When the reaction Na-O + NH3 → Na-NH2 + H-O of one molecule with one Na-O bond in amorphous Na₂Si₂O₅ network (at one 2.2 Å bond picked for a low transition state and for a low product, with the attacked Na bonded to 3 O, and the leaving O to 1 Si and 2 Na at angles of 87° and 145° to the bond, at the transition state) is calculated with r2SCAN+rVV10 (remark: a learned potential made the glass; other bonds change too), the Bader charge of the attacked Na is 0.87 e, the Bader charge of the leaving O is -1.47 e, the Bader charge of the molecule's N is -1.48 e and the Bader charge of the transferred H is 0.64 e.